First-principles data

When the bond-breaking step that turns adsorbed CH$_3$CH$_2$CH$_2$CH into adsorbed CH$_3$CH$_2$CH$_2$C plus hydrogen adatom on Al/Rh-terminated RhAl(110) is calculated with rev-vdW-DF2, the C-H bond length in the transition state (breaking bond) is 1.60 Å, the magnitude of the imaginary frequency at the transition state in the rigid-slab approximation is 689 cm⁻¹, the net atomic Bader charges summed over the adsorbate in the transition state is -0.78 e and the ZPE difference between transition state and initial state is -0.14 eV. When the reaction Mo(N(CH3)2)4* + H* → Mo(N(CH3)2)3* + HN(CH3)2* on Mo/N-terminated β-Mo2N(001) is calculated with harmonic transition-state theory on RPBE//rev-vdW-DF2 (remark: a lower path, on which other bonds change too, may exist), the base-10 logarithm of the per-site forward rate constant in s⁻¹ at 200 °C and unit coverages is 0.2, the base-10 logarithm of the per-site forward rate constant in s⁻¹ at 300 °C and unit coverages is 2.6, the base-10 logarithm of the per-site forward rate constant in s⁻¹ at 400 °C and unit coverages is 4.2 and the log10(k$_{rev}$/s⁻¹) at 300 °C, per site at unit coverages is -14.0. We ran RPBE//rev-vdW-DF2 on the reaction cyclo[CH2CH2CH2CH2CH2CH2]* → cyclo[CH2CH2CH2CH2CH2CH]* + H* on Mo(110) (remark: the reactant is unbound in this method, so this means little) and found that its reaction barrier measured from the adsorbed reactant is 0.97 eV. We ran harmonic transition-state theory on optB88-vdW//rev-vdW-DF2 on the reaction CH3C(O)CCCH2* → CH3CCCCH2* + O* on Ru/Si-terminated CsCl-type RuSi(110) (remark: the same calculation in rev-vdW-DF2 missed its lab check on barriers) and found that its log10 of the forward rate constant in s⁻¹ at 200 °C is 2.0, its log10 of the forward rate constant in s⁻¹ at 300 °C is 4.0, its log10 of the forward rate constant in s⁻¹ at 400 °C is 5.4 and its log10(k$_{rev}$/s⁻¹) at 300 °C, per site at unit coverages is 7.7. When CH$_3$N(CH$_2$)CH$_3$(ads) on NiAl(110) with Al/Ni termination is calculated with RPBE//rev-vdW-DF2 (remark: the same calculation in rev-vdW-DF2 missed its lab check), the formation energy referenced to gas-phase CH$_4$, NH$_3$ and H$_2$ is 3.94 eV. When a substitutional zinc impurity at the indium site adjacent to an indium vacancy defect in bixbyite In$_2$O$_3$ (space group Ia-3, no. 206) (charge -1, spin 1/2, on the In site with 6 O at a mean 2.18 Å and the In site with 6 O at a mean 2.19 Å, about C1 symmetry, nucleus: O with 1 O at 1.31 Å and 1 In at 2.35 Å, 1.31 Å from the atom with the most spin) is calculated with r2SCAN on HSE06 geometries, the ¹⁷O C$_Q$ is -13.8 MHz and the ∫(ρ↑ − ρ↓) dV over the atom's Voronoi cell is 0.413 electrons. We ran HSE06 hybrid DFT on a gallium–oxygen divacancy in ZnGaInO$_4$ (space group P2/m, no. 10) (with an ordered cation distribution, O site with local environment 2 Ga + 2 Zn, mean neighbour distance 2.03 Å, net spin moment 1 μB when the charge is +2 and 2 μB when it is +1, in a metastable geometry when it is +1) (remark: one charge is never the lowest (negative U); one charge would lose its carrier to a band) and found that its offset ΔQ of the potential energy curve minima for charge states +2 and +1 is 4.22 amu^½ Å and its largest atom displacement on changing charge state, +2/+1 is 0.31 Å. When the reaction SiO* → O* + Si* on Si-terminated TaSi2(10-12) is calculated with r2SCAN+rVV10//rev-vdW-DF2 (remark: the same calculation in rev-vdW-DF2 missed its lab check), the reaction barrier measured from the adsorbed reactant is 0.47 eV and the transition-state level on the energy profile, with the gas-phase reactant as zero is -2.52 eV.